We ran r²SCAN+D3(BJ)-ATM on ScPd₄AlGa₂ (space group P4/mmm, No. 123) and found that its E_f is -0.82 eV/atom.
We ran PET-OMat-S (machine-learned potential) on A15 V₃Ir (remark: doubtful: the differences between the cells may be largely numerical noise or rounding; without LO-TO splitting) and found that its highest phonon wavenumber at q = 0 (without LO–TO splitting) is 332 cm^-1.
When Ta2ZrVN4 (space group P4mm) is calculated with r²SCAN+rVV10 (remark: not the ground state; doubtful), the computed bandgap is 0.00 eV.
When Al₆P₃AsSb₂ (space group P3m1, No. 156) (+1% uniaxial strain along [0001]) is calculated with LC-ωPBE, the computed bandgap is 5.24 eV.
We ran PET-MAD-S 1.6 (machine-learned potential) on CaMg₂AsBi (space group P3m1, No. 156) (remark: without LO-TO splitting) and found that its highest phonon wavenumber at q = 0 (without LO–TO splitting) is 260 cm^-1.
When HfCu2Zn (space group P4/mmm) is calculated with LDA, the min. optical phonon freq. at Γ (imag. as negative) is 88.34 cm^-1.
When Cu₂GaAlS₃Se (space group P1, No. 1) is calculated with r2SCAN, the V/N is 19.2 Å³ per atom.
When KTlZn₂F₆ (space group Fm-3m, No. 225) is calculated with HSE06 (remark: doubtful: it includes the strain energy of another functional's geometry), the excess enthalpy over a mechanical mixture of Pm-3m KZnF₃ and Pm-3m TlZnF₃ is 1.044 meV atom⁻¹.